r2SCAN meta-GGA run on YMn3Ni2 [Cmmm] finished: unscreened plasma energy of free electrons = 2.69 eV, lowest plasmon = 13.71 eV, plasmonic quality −ε1/ε2 at 633 nm = 0.11, sunlight absorbed by an opaque piece = 41 %, daylight through a 10 nm film = 24 %, mean interband ε2 from 800 to 2500 nm = 41
r2SCAN meta-GGA run on Sc4Pt5Al [P4/mmm] finished: elastic constant (C11) = 200 GPa, elastic constant (C12) = 138 GPa, elastic constant (C13) = 130 GPa, elastic constant (C33) = 235 GPa, elastic constant (C44) = 58.3 GPa, elastic constant (C66) = 63.7 GPa
r2SCAN meta-GGA run on Sr2Pt3Ga5 [Ibam] finished: field gradient Vzz (Sr) = 1.39 ×10²¹ V/m², field gradient's asymmetry (Sr) = 0.03, quadrupole coupling size (Sr) = 10.3 MHz, highest NQR line (Sr) = 1.71 MHz
r2SCAN meta-GGA run on MgTi [P4/nmm] finished: reflectance (450 nm) = 65 %, reflectance (550 nm) = 68 %, reflectance (633 nm) = 62 %, reflectance (650 nm) = 61 %